Calculated properties

ZrNb2WC4 [C2/m, No. 12] / DFT-HSE06 / theoretical bandgap energy: 0.00 eV
LiNbO2 [P63/mmc], -1.5% uniaxial strain along [1-100] / B3PW91 / theoretical bandgap energy: 2.76 eV